First-principles data

CoPtW2P4 (P-3m1) by hybrid DFT (HSE06) => E$_{form}$ -0.4 eV per atom
ScHfV2P2 (I4mm) by DFT (r2SCAN) => E$_{form}$ -1.2 eV per atom